At the r2SCAN meta-GGA level, the Ta_W + W_Ta antisite pair in D03 W₃Ta (charge: 0) shows an energy to exchange two nearby atoms of 0.03 eV.
At the r2SCAN meta-GGA level, Ge and Mn on each other's sites in L12 Mn3Ge in Pm-3m (charge: 0) shows an energy to exchange two nearby atoms of 1.11 eV.
According to r2SCAN meta-GGA, the Al_Sc + Sc_Al antisite pair in AlSc₃ in P6₃/mmc (charge: 0) has an energy to exchange two nearby atoms of 1.49 eV.
At the r2SCAN meta-GGA level, the B_Y + Y_B antisite pair in Y₂B₃C₂ in Cmmm (charge: 0) (remark: ends as another defect, in which an exchanged atom lies far from the site that it was given) shows an energy to exchange two nearby atoms of 8.83 eV.
At the r2SCAN meta-GGA level, the Ag_Hf + Hf_Ag antisite pair in AgHf₂ in I4/mmm (charge: 0) shows an energy to exchange two nearby atoms of 2.61 eV.
At the r2SCAN meta-GGA level, the Hf_Ti + Ti_Hf antisite pair in TiHfN₂ in I4₁/amd (charge: 0) shows an energy to exchange two nearby atoms of -0.03 eV.
According to r2SCAN meta-GGA, Sc and Zr on each other's sites in Sc2ZrN2 in Immm (charge: 0) has an energy to exchange two nearby atoms of 0.02 eV.
According to r²SCAN+rVV10, the Cd_Mg + Mg_Cd antisite pair in Cd₇MgTe₈ in F-43m (charge: 0) has an energy to exchange two nearby atoms of 0.00 eV.